crystal; system; functional; remark; ΔE per unit area [meV/Å²]
monolayer GaSe-type AlS on a polar monolayer of α-In2Se3; 2×2 on √3×√3 cells, rotated by 30°, the polar layer strained to fit, as the polar layer's dipole switches from away from GaSe-type AlS to toward it; rev-vdW-DF2; "not checked against measurements; sensitive to the choice of valence shells"; 0.58